{"compound": "superlattice of alternating (111) layers of perovskite SrTiO3 and LaAlO3", "system": "1/1 cation-plane stacking, zero stress, I-4 symmetry", "method": "r2SCAN+rVV10", "remark": "not checked against measurements; its symmetry isn't settled", "effective coordination number (ECoN) of La": 11.0, "max. La displacement from ideal site [Å]": 0.00, "average bond length at the Al sites [Å]": 1.900, "minimum bond length around Al [Å]": 1.900, "effective coordination number (ECoN) of Al": 6, "max. Al displacement from ideal site [Å]": 0.00}
{"compound": "gaseous OsI2", "system": "name: osmium diiodide", "method": "ωB97X-D3(BJ)", "Hirshfeld charge on Os [e]": 0.22, "net charge on each I atom from Hirshfeld population analysis [e]": -0.11, "Hirshfeld spin on Os": 3.40, "Hirshfeld spin population per I atom": 0.30}
{"compound": "amorphous Si2N2O", "system": "reaction Si-O + NH3 → Si-NH2 + H-O of one molecule with one Si-O bond, at one 1.63 Å bond picked for a low transition state, with the attacked Si bonded to 3 O and 1 N, and the leaving O to 2 Si at an angle of 122° to the bond", "method": "transition-state theory on r2SCAN+rVV10", "remark": "not checked against measurements; a learned potential made the glass; the attacked bond doesn't fully break; no tunnelling or back reaction", "lg A at 25 °C (prefactor A in s⁻¹, incl. ZPVE contribution)": 15.2, "log10 of the first-order rate constant in s⁻¹ at 400 °C for a molecule adjacent to the bond": 3.1, "log10 per-bond rate (s⁻¹, equilibrated with 1 bar of gas, 400 °C)": 1.7, "lg A at 400 °C (prefactor A in s⁻¹, incl. ZPVE contribution)": 14.0, "log10 of the first-order rate constant in s⁻¹ at 900 °C for a molecule adjacent to the bond": 7.4, "log10 per-bond rate (s⁻¹, equilibrated with 1 bar of gas, 900 °C)": 3.2}
{"compound": "the gas-phase dissociation HfEtCl3 → HfCl3 + C2H5", "method": "CCSD(T)//ωB97X-D3(BJ)", "remark": "not checked against measurements", "bond dissociation energy (BDE) at 0 K [eV]": 3.16}
{"compound": "isolated neutral Li–Ti atom pair", "system": "lowest-lying state found, rV(r)/(Z_1Z_2) in atomic units", "method": "scalar-relativistic r2SCAN", "remark": "not checked against measurements; r2SCAN's free Ti atom has a configuration that isn't the lowest in CCSD(T)", "screening function at r = 0.5 Å": 0.0982, "screening function at r = 0.6 Å": 0.0721, "screening function at r = 0.7 Å": 0.0538, "screening function at r = 0.8 Å": 0.0396, "screening function at r = 0.9 Å": 0.0285, "screening function at r = 1 Å": 0.0203}
{"compound": "bare copper (111) substrate", "system": "gain peak (mostly the N-H stretch of NH bonded to C and two Cu) in the infrared difference spectrum (after less before, reacting groups only, field normal to the surface, 20 cm-1 line width) of the step aniline → NHPh* + H* (aniline dissociates at a bond to H), 0.9 nm² supercell", "method": "r2SCAN+rVV10", "remark": "not checked against measurements; the product may have lower forms", "increase in I_IR per cell, reported as one line of the same peak amplitude [km/mol]": 3.2}
{"compound": "α-cristobalite SiO2(101) with 4.9 Si-CH3 per nm²", "system": "surface Si atom (bonded to 3 O, and to C of the adsorbate; 2.3 Å below the adsorbate-free surface's top heavy atom) beside reacted CO (turned into C2H3O (with CH3 from the slab, on Si)), coverage 0.61 per nm²", "method": "HSE06 ΔSCF on r2SCAN+rVV10 geometries", "remark": "its lab check passed, but had no case like this; other products may be lower", "Si 2p3/2 BE (vs. E_vac of the adsorbate-free surface, one-point calibration to experiment) [eV]": 107.16, "ΔBE(Si 2p3/2) vs. the substrate peak [eV]": -0.30}
{"compound": "gaseous InOCl⁺", "system": "doublet, cation of: chlorooxoindium", "method": "ωB97X-D3(BJ)", "harmonic frequency ω_1 (of 4 modes, lowest first) [cm⁻¹]": 121, "harmonic frequency ω_2 (of 4 modes, lowest first) [cm⁻¹]": 124, "harmonic frequency ω_3 (of 4 modes, lowest first) [cm⁻¹]": 450, "harmonic frequency ω_4 (of 4 modes, lowest first) [cm⁻¹]": 685}
{"compound": "amorphous InGaZnO4 of low density (5.24 g/cm³)", "system": "O atom (bonded to 3 In and 1 Zn; 3.21 Å from the defect) at an O vacancy (charge 0; the missing O was bonded to 2 In and 1 Zn; nearest metals In at 1.6 Å, In at 1.7 Å, Zn at 2.2 Å, Ga at 3.2 Å and Zn at 3.3 Å)", "method": "r2SCAN meta-GGA", "remark": "such values missed their lab check; a learned potential made the glass", "nuclear quadrupole coupling constant C_Q of ¹⁷O [MHz]": 2.22, "η_Q": 0.68}
{"compound": "outward C diffusion step at the CoAl(110) surface terminated by Al and Co", "system": "C coverage 1.5 nm⁻², lowest-energy subsurface site (depth ≤ 2.15 Å) → lowest-energy adsorption site", "method": "rev-vdW-DF2", "remark": "not checked against measurements", "overall activation barrier E_a (not ZPE-corrected) [eV]": 0.63, "ZPE correction to the activation energy [eV]": -0.03, "preexponential factor A at 300 °C [s⁻¹]": 8.4e+12}
{"compound": "amorphous-phase In2O3", "system": "O atom (of a hydroxyl; neighbours In at 2.17 Å (which has 6 O), In at 2.37 Å (6 O), In at 2.45 Å (5 O); H at 0.976 Å; 0.98 Å from the defect) at an O vacancy holding two H (charge +2; as one H on metal and a hydroxyl; the missing O was bonded to 4 In; nearest metals In at 2.0 Å, In at 2.3 Å, In at 2.4 Å, In at 3.0 Å and In at 3.7 Å)", "method": "r2SCAN ΔSCF", "remark": "a learned potential made the glass; without the cell's charged background, about 0.2 eV higher per unit of positive charge", "O 1s core-level binding energy shift relative to the O average in the defect-free film [eV]": 1.76}
{"compound": "reaction Al(N(CH3)2)(EtCp)* → Al(EtCp)* + N(CH3)2* on Al/Ni-terminated NiAl(110)", "method": "rev-vdW-DF2", "remark": "this method puts whole depositions too far uphill", "ΔE_rxn (species adsorbed separately) [eV]": 0.38}